Calculated properties

PBEsol on r2SCAN geometries gives Pt on Mo's site in amorphous MoN (mean over sites) (remark: not checked against measurements; a learned potential made the glass; sites were chosen for an easy hop of the host's atom) an energy barrier for hopping into an adjacent Mo vacancy of 0.67 eV.
PBEsol on r2SCAN geometries gives Na-for-Mo substitution in amorphous MoN (average over sites) (remark: not checked against measurements; a learned potential made the glass; other atoms move most in some hops; some hops don't start from their lowest state; some hops end in hardly any well; only 2 sites gave a value; sites were chosen for an easy hop of the host's atom) an energy barrier for hopping into an adjacent Mo vacancy of 0.33 eV.
PBEsol on r2SCAN geometries gives Li-for-Mo substitution in amorphous MoN (average over sites) (remark: not checked against measurements; a learned potential made the glass; other atoms move most in some hops; only 2 sites gave a value; sites were chosen for an easy hop of the host's atom) an energy barrier for hopping into an adjacent Mo vacancy of 0.52 eV.
PBEsol on r2SCAN geometries gives Sb-for-Mo substitution in amorphous MoN (average over sites) (remark: not checked against measurements; a learned potential made the glass; other atoms move most in some hops; some hops don't start from their lowest state; sites were chosen for an easy hop of the host's atom) an energy barrier for hopping into an adjacent Mo vacancy of 0.62 eV.
PBEsol on r2SCAN geometries gives Zn on Mo's site in amorphous MoN (mean over sites) (remark: not checked against measurements; a learned potential made the glass; other atoms move most in some hops; only 2 sites gave a value; sites were chosen for an easy hop of the host's atom) an energy barrier for hopping into an adjacent Mo vacancy of 0.57 eV.